Calculated properties

When the Zr_Al defect in wurtzite AlN (charge 0, spin 1/2, about Cs symmetry, nucleus: N with 3 Al at 1.87 Å and 1 Zr at 2.22 Å, 2.22 Å from the atom with the most spin) is calculated with HSE, the p-projected spin magnetization within the atom's PAW sphere is 0.005 electrons. We ran harmonic transition-state theory on optB88-vdW//rev-vdW-DF2 on the reaction Rh(CH2CHCHCH2)(Cp)* + H* → Rh(CH2CHCHCH2)* + CpH* on Rh(211) precovered with 11.2 H per nm² (1.78 nm² cell) (remark: the same calculation in rev-vdW-DF2 missed its lab check on clean surfaces' barriers; the barrier may be too low, as DFT didn't follow the whole path; DFT didn't follow the whole path; may be too fast, as any rise to the separated fragments isn't counted) and found that its log10 of the site-normalized forward rate constant in s⁻¹ at unit coverages, 200 °C is 5.6, its log10 of the site-normalized forward rate constant in s⁻¹ at unit coverages, 300 °C is 6.9 and its log10 of the site-normalized forward rate constant in s⁻¹ at unit coverages, 400 °C is 7.9. We ran r2SCAN+rVV10 on t-PbTiO3(001) (space group P4mm) between Co-terminated CoAl(001) electrodes in short circuit (16 cation planes thick, ending in TiO2 below and PbO above, CsCl-type CoAl strained to fit the film, abrupt single-domain model, at the top electrode) (remark: this method missed its lab check; carriers spilled into the film in r2SCAN+rVV10, so barriers and fields reflect a pinned band edge, not the interface; sensitive to spin; includes any change in the interface's bonding) and found that its electron barrier change ΔΦn upon polarization switching (away from the electrode minus toward it) is 0.78 eV and its effective screening length of the metal–ferroelectric interface is 0.047 angstrom. We ran r²SCAN on a Zn atom (bonded to 4 O; 3.51 Å from the defect) at interstitial H (charge -1; as H on metal; nearest metals Zn at 1.7 Å, Zn at 1.7 Å, Ga at 3.1 Å, Ga at 3.2 Å and Ga at 3.4 Å) in non-crystalline Ga-Zn oxide of metal composition Ga:Zn = 1:1 (remark: such values missed their lab check; a learned potential made the glass; usually not the lowest form at this charge) and found that its C_Q(⁶⁷Zn) is 23.4 MHz and its electric-field-gradient (EFG) asymmetry η is 0.73. We ran r2SCAN molecular dynamics on one impact of a neutral 25 eV Kr atom on amorphous SiO2 with 4.1 nm⁻² Si-CH3 (incident along the normal, on a line that passes 0.98 Å from H 1.2 Å above the top and 1.54 Å from H 1.4 Å above the top, slab at 0 K) (remark: the total energy wasn't well conserved; one trajectory, not a mean; a learned potential made the glass) and found that its largest kinetic energy acquired by a recoiling O atom of the target is 0.56 eV, its largest kinetic energy acquired by a recoiling Si atom of the target is 2.04 eV, its largest kinetic energy acquired by a recoiling C atom of the target is 2.50 eV and its largest kinetic energy acquired by a recoiling H atom of the target is 0.63 eV. We ran r²SCAN on heavily oxygen-doped 4H-SiC (P6_3mc) with 1.56% carbon-site substitution (7.6×10²⁰ cm⁻³) (periodic array of neutral dopants, site beside 4 Si (quasi-cubic), at the undoped r2SCAN lattice, third-lowest competing form, site symmetry 3m) (remark: not checked against measurements) and found that its energy relative to the preferred form with site symmetry m is 0.39 eV, its average distance from O to its nearest neighbors is 2.005 angstrom, its d_min(O–NN) is 1.907 angstrom, its longest O nearest-neighbor bond length is 2.037 angstrom and its O off-center displacement is 0.07 angstrom. We ran r²SCAN on an O atom (bonded to 1 In and 2 Ga; 3.23 Å from the defect) (the higher in shift of 2 such) at an O vacancy (charge 0; the missing O was bonded to 3 Ga; nearest metals Ga at 1.5 Å, Ga at 1.6 Å, Ga at 2.6 Å, In at 3.1 Å and Ga at 3.4 Å) in non-crystalline In-Ga oxide of metal composition In:Ga = 1:2 (remark: not checked against measurements; a learned potential made the glass; with the core hole its sign may differ) and found that its initial-state oxygen 1s core-electron binding energy minus its mean value in the film without defects is -0.18 eV and its initial-state ΔBE(O 1s) vs. the same atom without the defect is -0.43 eV. When an O atom (bonded to 1 In, 1 Ga and 1 Zn; 3.05 Å from the defect) at an O vacancy holding one H (charge +1; as H on metal; the missing O was bonded to 1 In and 2 Ga; nearest metals Ga at 1.8 Å, In at 2.3 Å, Zn at 2.8 Å, Zn at 2.8 Å and Zn at 3.1 Å) in non-crystalline In–Ga–Zn oxide with [In]:[Ga]:[Zn] = 1:2:1 is calculated with r²SCAN (remark: not checked against measurements; a learned potential made the glass; without the cell's charged background, about 0.2 eV higher per unit of positive charge; with the core hole its sign may differ), the initial-state oxygen 1s core-electron binding energy minus its mean value in the film without defects is -0.35 eV and the initial-state ΔBE(O 1s) vs. the same atom without the defect is -0.04 eV. We ran RPBE//rev-vdW-DF2 on the reaction Al(EtCp)(CH3)2* → Al(EtCp)(CH3)* + CH3* on Al-terminated RuAl(100) (remark: an adsorbate's ring lies on the surface, and has nearly left its metal) and found that its reaction barrier measured from the adsorbed reactant is 0.80 eV. When an O atom (neighbours Zn at 1.91 Å (which has 4 O), Zn at 2.00 Å (4 O), Zn at 2.01 Å (4 O), In at 2.13 Å (4 O); 2.89 Å from the defect) at an O vacancy (charge 0; the missing O was bonded to 1 In and 2 Zn; nearest metals Zn at 1.4 Å, Zn at 1.7 Å, In at 1.9 Å, Zn at 3.4 Å and Zn at 3.5 Å) in non-crystalline In-Zn oxide of metal composition In:Zn = 1:1 (broadening = 1 eV, energy calibrated to expt. ZnO peak) is calculated with LAK with a full core hole on r2SCAN geometries (remark: such values missed their lab check; a learned potential made the glass), the rising-edge energy at 0.25 Mb in the O K-edge absorption spectrum is 532.30 eV, the center of gravity of the O K-edge absorption from 528 to 548 eV is 538.62 eV, the O K-edge XAS peak position (1st of 2 peaks) is 534.7 eV and the O K-edge absorption peak energy (2nd of 2 peaks) is 537.5 eV. We ran r2SCAN on r2SCAN+rVV10 geometries on a surface Hf atom (bonded to 6 O and H; 1.6 Å below the adsorbate-free surface's top heavy atom) beside the adsorbed product of the step O-SiH2(NHtBu)* + H2O → O-SiH2(OH)* + tBuNH2 (earlier: SiH2(NHtBu)2 binds at O-H and loses NHtBu as tBuNH2) on hydroxylated monoclinic HfO2(-111) surface (2.3 terminal OH/nm², 2.3 bridging OH/nm²) (surface coverage 0.76 nm⁻²) (remark: the product may have lower forms) and found that its initial-state Bader charge of Hf (no core hole) is 2.61 e and its Bader charge on Hf in the core-hole state, including the charge of the hole is 2.73 e. When cubic zinc selenide (ZnSe) in F-43m, cubic is calculated with RPBE, the lattice constant a is 5.811 angstrom. Experiment gives it a = 5.666 Å (zincblende (B3)). We ran RPBE at r2SCAN's lattice on the F_i-Sn_Ga complex in wurtzite GaN in P63mc, hexagonal (charge 0, Cs symmetry, local vibrational mode: the highest of 6, mostly of atoms other than the defect's F) and found that its harmonic vibrational frequency is 801 1/cm. We ran r²SCAN on Fe_Ga at the As-core Lomer edge dislocation in cubic gallium arsenide (GaAs) in F-43m, cubic (Burgers vector 1/2⟨110⟩, line along ⟨110⟩, glide plane (001), core structure: 5/7 ring, one defect per 16.0 Å of line) (remark: the crystal between the cell's cores is strongly sheared) and found that its d_min(Fe–X) in bulk, X = any neighboring atom, charge state -1 is 2.42 angstrom, its Löwdin charge of Fe in the bulk, charge state -1 is 0.96 e and its Hirshfeld magnetic moment of Fe in the bulk in charge state -1 is 3.33 μB. We ran r²SCAN on N at the Σ7 (321)[-111] symmetric tilt grain boundary in bcc W (one solute atom per 0.94 nm²) (remark: this method missed its lab check) and found that its E_seg at the most stable segregation site, relative to an interstitial site in bulk W (negative if bound) is -2.30 eV. We ran ωB97X-D3(BJ) on the gas-phase ligand exchange Ir(acac)(cod) + Al(CH3)3 → Ir(CH3)(cod) + Al(acac)(CH3)2 (acac: acetylacetonate, cod: 1,5-cyclooctadiene) and found that its length of the first reactant's iridium–oxygen bond undergoing reaction is 2.06 angstrom, its MBO of the reacting Ir–O bond in reactant 1 is 0.87, its q_Hirshfeld(Ir) in the first reactant is 0.20 e, its R_Al–C (reacting bond in reactant 2) is 1.96 angstrom, its Mayer bond index for the Al-C bond that reacts in the second reactant is 1.05 and its q(Al) (Hirshfeld, second reactant) is 0.59 e. We ran r2SCAN ΔSCF on r2SCAN+rVV10 geometries on an O atom (bonded to W, and to Ir of the surface) of intact adsorbed WOCl4 on clean Ir(111) (surface coverage 0.98 nm⁻²) (remark: not checked against measurements; partly dissociated, with a bond stretched by over 18%; at best metastable, as a reacted form is lower) and found that its BE(O 1s) + Φ(adsorbate-free surface) − BE(O 1s, O bonded to W in WOCl4 gas) is -3.06 eV, its O 1s BE shift, initial-state part (adsorbate-free surface WF added, reference: O bonded to W in gas-phase WOCl4) is -0.29 eV and its O 1s BE shift due to final-state effects, referenced to O bound to W in WOCl4 vapor (WF of the adsorbate-free surface added to the BE) is -2.77 eV. When the dissociation of adsorbed Si2H6 into adsorbed SiH3SiH2 and H on Cl-precovered Mo(321) (7.2 Cl atoms per nm²) (surface cell area 1.11 nm²) is calculated with harmonic transition-state theory on r2SCAN+rVV10//rev-vdW-DF2 (remark: the same calculation in rev-vdW-DF2 missed its lab check on clean surfaces' barriers; the layer rearranges into a higher form than its reference, and a lower one may exist; an adsorbed state may be short-lived; it may split as it lands), the log10 kf(200 °C) in s⁻¹ is 11.9, the log10 kf(300 °C) in s⁻¹ is 12.1 and the log10 kf(400 °C) in s⁻¹ is 12.2. We ran RPBE on r2SCAN geometries on vacancy-mediated tantalum diffusion in cubic intermetallic OsAl in Pm-3m, cubic (Al-site species + V_Al pair, chemical-potential range cut off by elemental precipitation or spontaneous vacancies, stability against other compounds not imposed) (remark: the same calculation in r2SCAN missed its lab check; diffusion in real samples may be far faster) and found that its Os-rich activation energy for diffusion via equilibrium vacancies is 6.71 eV and its Al-rich activation energy for diffusion via equilibrium vacancies is 7.44 eV. We ran HSE06 ΔSCF on r2SCAN geometries on a Ga atom (neighbours O at 1.74, 1.76 and 1.79 Å; nearest metal Zn at 3.02 Å; 2.45 Å from the defect) at an O vacancy (charge +2; the missing O was bonded to 1 Ga and 2 Zn; nearest metals Zn at 2.4 Å, Ga at 2.4 Å, Zn at 3.0 Å, Zn at 3.2 Å and Zn at 3.5 Å) in non-crystalline Ga-Zn oxide of metal composition Ga:Zn = 1:2 (remark: not checked against measurements; a learned potential made the glass; without the cell's charged background, about 0.2 eV higher per unit of positive charge) and found that its XPS chemical shift ΔEb of the Ga 2p level relative to its mean in the defect-free film is 0.82 eV. When the etch step HBr(g) → Br (on 3 Ni) + H (on 3 Ni) (HBr breaking its H-Br bond) on clean Ni(111) (0.83 nm² surface cell) is calculated with r2SCAN+rVV10, the change in zero-point energy from the separated reactants to the product is 0.04 eV. When a surface Ni atom (bonded to 3 Si, and to Si of the adsorbate; 0.1 Å below the adsorbate-free surface's top heavy atom) beside intact adsorbed SiH2 on clean (010)-oriented NiSi surface (Pnma convention, b shorter than a and c) (surface coverage 0.89 nm⁻²) is calculated with PBEsol ΔSCF on r2SCAN+rVV10 geometries (remark: its lab check passed, but had no case like this; the thin slab distorts; the surface is metastable, as it has a lower form; at best metastable, as a reacted form is lower; a bond of the surface opens), the ΔEB(Ni 2p3/2) relative to the substrate line is -0.66 eV. When La,H-codoped polar orthorhombic HfO2 (Pca2₁) with La on 3.12% of cation sites and H on 1.56% of anion sites (at zero stress, single quasirandom Hf31LaO63H supercell without domain walls, tensor axes: 1 long axis, 3 along P (P = 0 in fluorite)) is calculated with LDA (remark: not checked against measurements), the d33 piezoelectric coefficient is -2.7 pm/V, the d31 piezoelectric coefficient is -1.6 pm/V, the d32 piezoelectric coefficient is -1.8 pm/V, the d15 piezoelectric coefficient is -1.7 pm/V, the d24 piezoelectric coefficient is 7.0 pm/V and the effective thin-film piezoelectric constant d33,f, clamped in plane, along c is -3.83 pm/V. When Au on Ti's site in rutile TiO2 in P42/mnm (net spin 1 μB at charge 0 and 0 μB at charge -1, in a metastable form at charge 0 and -1) is calculated with HISS + one-dimensional multiphonon theory with HSE06 coupling (remark: one charge is never the lowest (negative U); depends on the cell's size; a lower state was found; from an extrapolated curve; depends on where the coupling is taken; such values missed their lab check badly, and real capture can be far faster), the electron capture cross section by direct multiphonon emission at 300 K for the defect in charge state 0 is 3.5e-18 cm². We ran RPBE on r2SCAN+rVV10 geometries on t-PbZr0.5Ti0.5O3(001) (space group P4mm) between Co-terminated CoAl(001) electrodes in short circuit (16 cation planes thick, ending in (Zr,Ti)O2 below and PbO above, ordered alloy, CsCl-type CoAl strained to fit the film, abrupt single-domain model) (remark: not checked against measurements; sensitive to spin; a band edge may be pinned at the Fermi level; a band edge is near the Fermi level in r2SCAN+rVV10, so carriers may spill into the film) and found that its ΔΦBn (mean of top and bottom interfaces, up minus down polarization) is 0.06 eV. We ran HSE on Ga on Zn's site next to a vacancy of Zn in InGaZnO4 in P2/m (with its cations ordered, net spin 1 μB at charge 0 and 0 μB at charge -1) (remark: one charge is never the lowest (negative U); such values missed their lab check) and found that its E(q = 0, Req of q = -1) − E(q = 0, Req of q = 0) is 0.83 eV, its HR factor, q = 0, starting at the q = -1 geometry is 24, its effective vibrational quantum ħΩ at charge 0 along the generalized coordinate Q between charge states 0 and -1 is 28 meV, its E(q = -1, Req of q = 0) − E(q = -1, Req of q = -1) is 1.12 eV, its HR factor, q = -1, starting at the q = 0 geometry is 30 and its effective vibrational quantum ħΩ at charge -1 along the generalized coordinate Q between charge states 0 and -1 is 33 meV. When ZnO (P63mc) at a doping level of 2.6×10²¹ cm⁻³ (6.25% substitution of Zn by Mn) (neutral dopants in a periodic supercell, undoped r2SCAN lattice parameters, without SOC) is calculated with HSE06 on r2SCAN geometries (remark: not checked against measurements), the net magnetic moment per dopant is 5 μB, the local magnetic moment of Mn is 4.50 μB and the magnetic moment on the neighbours of Mn is 0.17 μB. We ran TASK on substitutional N on the Si site near the Si(001) surface covered with HfO2 (1.8 Å deep in Si, interface 1, top HfO2/Si(001) interface) (remark: one site in one model; shallow levels aren't counted; includes a wider rearrangement of the stack) and found that its stable charge state throughout the Si band gap is -1 e. We ran ωB97X-D3(BJ) on gaseous IrCp(CO)(thf) (name: carbonyl(cyclopentadienyl)(tetrahydrofuran)iridium) and found that its stockholder (Hirshfeld) charge on Ir is 0.01 e, its Hirshfeld (stockholder) charge of coordinated cyclopentadienyl is -0.07 e, its Hirshfeld charge of the carbonyl ligand is -0.18 e and its HPA charge on the THF ligand is 0.23 e. We ran RPBE//r2SCAN+rVV10 on initially bare Ag(111), after adsorbing 1.2 F per nm² (0.86 nm² cell) (remark: r2SCAN+rVV10 missed its lab check on level shifts) and found that its surface work function is 4.60 eV and its work function change upon surface modification is 0.34 eV. When an O atom (bonded to C, and to Si of the surface) of intact adsorbed CO2 on bare Si0.5Ge0.5(100), with buckled dimers (p(2×2)) (coverage 0.82 per nm²) is calculated with PBEsol ΔSCF on r2SCAN+rVV10 geometries (remark: not checked against measurements; one random arrangement of the alloy), the chemical shift ΔEb of the oxygen 1s binding energy relative to oxygen bonded to carbon in CO2 vapour is -4.83 eV. We ran PBE0-D3(BJ)//ωB97X-D3(BJ) on the reactant complex of the gas-phase protolysis Ta(NH2)F4 + NH3 → Ta(NH2)2F3 + HF (singlet) (remark: not checked against measurements) and found that its relative enthalpy at 298 K (vs. separated reactants) is -96.9 kJ mol⁻¹.